rev-vdW-DF2 run on reaction 5/2 Zn(C2H5)2(g) + RuF5(g) → Ru(s) + 5/2 ZnF2(g) + 5/2 C2H4(g) + 5/2 C2H6(g) (remark: this method missed its lab check, putting depositions too far uphill) finished: electronic reaction energy ΔEr = -5.04 eV, ΔG at 200 °C with each gas at 1 bar = -7.49 eV, ΔG at 300 °C with each gas at 1 bar = -7.97 eV, ΔG at 400 °C with each gas at 1 bar = -8.43 eV